First-principles data

* cubic Al3BN4 (P-43m, No. 215), ε_biax = +1% in the (110) plane, all other strains zero: r²SCAN (remark: without LO-TO splitting) ω_max(Γ) 773 1/cm
* tetragonal cobalt distannide (I4/mcm, No. 140), under uniaxial strain of -3% in the [110] direction: CHGNet 0.3.0 (machine-learned potential) (remark: without LO-TO splitting) ω_max(Γ) 134 1/cm